Calculated properties

Task: estimate the DFT (PBEsol) result for InGaAs₂ in Cm (-2% biaxial strain in the (001) plane).
Answer: longest distance from In to its first shell of neighbours 2.647 Å and strain normal to the (001) plane 1.310 %

Q: What does DFT (PBEsol) give for In₃GaP₃As in Pmm2 (-1.2% biaxial strain in the (001) plane)?
A: The longest distance from In to its first shell of neighbours is 2.593 Å and the strain normal to the (001) plane is 1.271 %.